DFT results

Within r²SCAN, La2PdGa7 intermetallic [P4mm, No. 99] is found to have a magnetic moment of 0.00 μB per atom.

Within r²SCAN, Li2Pt3Si (lithium platinum silicide) [R-3m, No. 166] is found to have a magnetic moment of 0.00 μB per atom.

Within r²SCAN, Hf3Re2Ag [P4/mmm] is found to have a magnetic moment of 0.00 μB per atom.

Within r²SCAN, Ca2O2F2 [Cmce, No. 64] is found to have a magnetic moment of 0.00 μB per atom.

ordered Ca4Ta5.5Nb0.5O19 [P2, No. 3] was studied in r2SCANh, where its magnetic moment equals 0.00 μB per atom.

Within HSE, Sr2CaB2O6 [C2/c, No. 15] is found to have a magnetic moment of 0.00 μB per atom.

Within r2SCAN+rVV10, NaMgP (sodium magnesium phosphide) [P4/nmm, No. 129] is found to have a magnetic moment of 0.00 μB per atom.

Within r²SCAN, CuSF [P-1, No. 2] is found to have a magnetic moment of 0.00 μB per atom.

Within r²SCAN, Sn7Be16FeGe8As32 [P-4, No. 81] is found to have a magnetic moment of 0.06 μB per atom.

CaNiC [P42/mmc] was studied in r²SCAN, where its magnetic moment equals 0.00 μB per atom.

Within r²SCAN, HfW15Ru48 intermetallic [Fmm2, No. 42] is found to have a magnetic moment of 0.00 μB per atom.

Within r2SCANh, Al15Cu16AsSe16S16 [C2, No. 5] is found to have a magnetic moment of 0.00 μB per atom.

ordered W0.5Mo0.5O3 [Amm2, No. 38] was studied in r²SCAN, where its magnetic moment equals 0.00 μB per atom.

Within r²SCAN, Sr2HoTaO6 (strontium holmium tantalum oxide) [Fm-3m, No. 225] (remark: 4f moments left out) is found to have a magnetic moment of 0.00 μB per atom.

In2HgSiAs4 [I-42m, No. 121] was studied in HSE06+D3, where its magnetic moment equals 0.00 μB per atom.

Within r²SCAN, Co2AlSn2 [P-3m1] is found to have a magnetic moment of 0.00 μB per atom.

MgCu2GeSe2S2 [C2, No. 5] was studied in r²SCAN, where its magnetic moment equals 0.00 μB per atom.

Within r2SCANh, Mg16HfSn7Ge8P32 [I-4] is found to have a magnetic moment of 0.00 μB per atom.

Within r²SCAN, FeCo4Ni7 intermetallic [P4/mmm, No. 123] is found to have a magnetic moment of 1.29 μB per atom.

Hf2MoAl3 intermetallic [R-3m, No. 166] was studied in r²SCAN, where its magnetic moment equals 0.00 μB per atom.

Within r2SCAN+rVV10, CaZnO2 (calcium zinc oxide) [Pnma, No. 62] is found to have a magnetic moment of 0.00 μB per atom.

Within r²SCAN, PuAu3 [Cmcm] is found to have a magnetic moment of 0.00 μB per atom.

Within r²SCAN, PdInSb [F-43m] is found to have a magnetic moment of 0.00 μB per atom.

K3NpO6 [P21/c, No. 14] was studied in r²SCAN, where its magnetic moment equals 0.00 μB per atom.